Within DD-PBE0 on HSE06 geometries, the Ru_i defect in hexagonal GaN (charge +1, spin 1/2, about Cs symmetry, nucleus: Ga with 4 N at 1.90 to 1.94 Å, 4.2 Å from the atom with the most spin) (remark: this charge is never the stable one; the isotropic part lacks core polarization) is found to have an isotropic hf interaction constant a of ⁶⁹Ga of 220 MHz and a dipolar hyperfine coupling T(⁶⁹Ga) (A∥ = A_iso + 2T) of 11.2 MHz.